When Sb_3 cluster on TiN(111) with O at 100% of the next-layer N sites (lowest heaped or upright form) is calculated with r2SCAN+rVV10 (remark: an idealized termination), the r_min(Sb-Sb) within the cluster is 2.68 Å, the shortest distance to a surface O atom is 2.09 Å, the Q_Bader of the cluster is 1.26 e, the m_s of the cluster (Hirshfeld, net) is 0.6 μ_B and the adhesion energy relative to the free cluster frozen in its supported geometry (positive = bound) is 1.40 eV. When an O atom (bonded to 4 In; 3.13 Å from the defect) at an O vacancy with one H 2.2 Å away (charge -1; as H on metal; the missing O was bonded to 2 In and 1 Zn; the metals nearest to the vacant site are Zn at 1.7 Å, In at 1.7 Å, In at 1.9 Å, Zn at 3.1 Å and Zn at 3.5 Å) in amorphous In-Zn oxide (In:Zn = 1:1) is calculated with DFT (r2SCAN) (remark: such values missed their lab check; a learned potential made the glass; it may ionize in a larger cell; metals trap two of the electrons, and in HSE06 such forms are almost never as stable as charge +1), the nuclear quadrupole coupling constant C_Q of ¹⁷O is -0.66 MHz and the quadrupole asymmetry parameter η is 0.52.